At the PBEsol level, V_Bi[0] in intermetallic Hf6GaBi2 (P-62m, hexagonal) (27-atom cell, μi = μi(pure element)) shows an E_f of 3.5 eV.

According to HSE06, a (100) film of HfZrCoAs (about 10 Å thick (on the ordered crystal's own axes)) has a theoretical Eg of 0.0 eV.

At the LDA level, the cobalt magnesium aluminum silicide Co6Mg3AlSi2 (Immm, orthorhombic) shows an average volume per atom of 11 A^3/atom.

According to MACE-MPA-0 (machine-learned potential), the (10-10) surface of La3MnGa3Ge2 (P-62m) (18.7 Å film) (remark: not the ground state) has a surface energy σ of 0.8 J m⁻².

At the HSEsol level, the (0001) surface of CaAu3Zn3 (P63/m) (10.5 Å film) shows a WF of 3.3 eV.

At the r2SCAN+SOC level, S_Te (site 1 of 2) in Bi3Sc8AsTe4 (R-3m, rhombohedral) (site fraction 1/8) (remark: doubtful: it includes the strain energy of another functional's geometry) shows a substitution energy of -0.3 eV.

According to MACE-MPA-0 (machine-learned potential), V_As[0] (site 2 of 4) in Ga2In5P3As4 (Cm, monoclinic) (42-atom cell, μi = μi(pure element)) has an E_f of 1.8 eV.

At the r²SCAN level, the (110) surface of Pd2Cu (I4/mmm) (9.6 Å film) shows a surface energy σ of 1.8 J m⁻².

At the OFR2 level, Ir_i[0] in intermetallic Y4RuIr2 (R-3m, rhombohedral) (simulation box of 28 atoms) shows an average DOS within approximately ±0.4 eV of the Fermi level of 0.490 states/eV per atom.

According to r²SCAN, In substituting for Ta in beta-TaNO (P21/c) (1 in 8) has an a of 5.066 angstrom, a b lattice parameter of 5.009 angstrom, a c-axis length of 5.284 angstrom, a mean dopant-site bond length (CN = 7) of 2.229 angstrom and a ΔV_atom/V_atom of 2.877 %.

According to rVV10, S_Se[0] (site 2 of 7) in Pt2Ti2SSe7 (P3m1, trigonal) (simulation box of 36 atoms) has an average DOS within approximately ±0.4 eV of the Fermi level of 0.417 states/eV per atom.

According to r²SCAN, O_i[0] in intermetallic Ca2Ag (I4/mcm, tetragonal) (simulation box of 24 atoms) has an average DOS within approximately ±0.4 eV of the Fermi level of 0.656 states/eV per atom.

At the r2SCAN+D3(BJ) level, a neutral Al-on-Ga antisite (site 2 of 5) in Ga5Al3Se4S4 (P3m1) (48-atom cell) shows a mean radial shift ⟨Δr⟩ of the defect's first neighbours (negative if inward) of 0.001 angstrom and a displacement d_max of the most displaced host atom of 0.057 angstrom.

At the r²SCAN level, the cesium palladium hydride Cs2PdH4 (P4_2/mnm, tetragonal) shows a C44 of 3.98 GPa, a Poisson's ratio from the Hill-averaged bulk and shear moduli of 0.327, a vL (polycrystal) of 2.303 km/s, a polycrystalline shear wave velocity of 1.168 km/s and a Debye temperature (elastic) of 134.2 K.

According to PBEsol, Zn4SiGe3O12 (Cm) has an average volume per atom of 13 A^3/atom.

At the r²SCAN level, Cu_i[0] in beryllium yttrium chromium sulfide BeY3CrS7 (P6_3, hexagonal) (simulation box of 24 atoms) (remark: not the ground state) shows a displacement d_max of the most displaced host atom of 0.604 angstrom.

At the r2SCAN+D3(BJ) level, the zirconium titanium tin selenide ZrTi2SnSe8 (C2/m, monoclinic) shows a formation energy per atom of -1.1 eV/atom.

At the r²SCAN level, intermetallic MgScZr (110) (I4mm, tetragonal) (11.3 Å thick layer) shows an average DOS within approximately ±0.2 eV of the Fermi level of 1.059 states/eV per atom.

According to HSE06, intermetallic BaMgAu (101) (P4/nmm, tetragonal) (7.9 Å thick layer) (remark: doubtful: it includes the strain energy of another functional's geometry) has a surface energy σ of 0.6 J m⁻².

According to SevenNet-l3i5 (machine-learned potential), the (100) facet of gadolinium nickel arsenide GdNi4As2 (P4_2/mnm, tetragonal) (3.6 Å thick layer) has a surface energy σ of 1.4 J m⁻².

According to optB86b-vdW, V_Ca[0] in calcium tin sulfide CaSn2S5 (Pmmn, orthorhombic) (32-atom cell, μi = μi(pure element)) (remark: doubtful: it includes the strain energy of another functional's geometry) has an E_f of 6.7 eV.

At the r²SCAN level, intermetallic Zr5AlSn2 (C2/c, monoclinic) shows an a of 12.52 angstrom, a b lattice parameter of 11.23 angstrom and a c-axis length of 5.541 angstrom.

According to sX-LDA, TiSiC2 (11-20) (R3m, rhombohedral) (6.3 Å thick layer) (remark: doubtful: the cells may differ in a second way, such as a distortion that only some of them made, so their differences needn't come from the stated change) has a theoretical Eg of 0.8 eV.

At the MACE-MPA-0 (machine-learned potential) level, Hf2Ir2CoNiAlGa (I212121) (remark: doubtful: it relaxed to a cell whose proportions differ from the given one's by over 8%) shows an average volume per atom of 15 A^3/atom.

At the PBEsol+D3 level, Zn_Al in purple plague (AuAl2) (Fm-3m, cubic) (site fraction 1/16) shows an average DOS within approximately ±0.4 eV of the Fermi level of 0.300 states/eV per atom.

At the WC level, the calcium silver sulfide CaAg2S2 (P-3m1, trigonal) shows a conduction-band effective mass of 0.14 mₑ.

At the r²SCAN level, Co_W[0] in intermetallic WMoRh2Co4 (Amm2, orthorhombic) (simulation box of 32 atoms) shows a mean radial shift ⟨Δr⟩ of the defect's first neighbours (negative if inward) of -0.018 angstrom and a displacement d_max of the most displaced host atom of 0.027 angstrom.

At the r²SCAN level, Al_Si[0] in lanthanum aluminum silicide LaAl3Si (I4mm, tetragonal) (simulation box of 25 atoms) shows an average DOS within approximately ±0.4 eV of the Fermi level of 0.416 states/eV per atom.

At the rVV10 level, the zirconium titanium telluride ZrTi3Te12 (Cm, monoclinic) shows an average DOS within approximately ±0.4 eV of the Fermi level of 0.399 states/eV per atom and a ΔE_mix vs. P21/m ZrTe3 and P21/m TiTe3 of 5.674 meV per atom.

According to r2SCAN+rVV10, a sheet of HfSeTe (P-3m1) (3 layers) has an EA of 4.8 eV.

At the LDA level, Ag_Zn (site 3 of 3) in intermetallic SrZn11 (I4_1/amd, tetragonal) (site fraction 1/22) shows an average DOS within approximately ±0.4 eV of the Fermi level of 0.206 states/eV per atom.

According to PBEsol, the (110) facet of manganese rhodium cobalt silicide MnRhCoSi (F-43m, cubic) (6.1 Å thick layer) has a ⟨dNN⟩ of 2.416 angstrom, a slab thickness between the outermost nuclei of 4.427 angstrom and a closest atom–atom distance of 2.303 angstrom.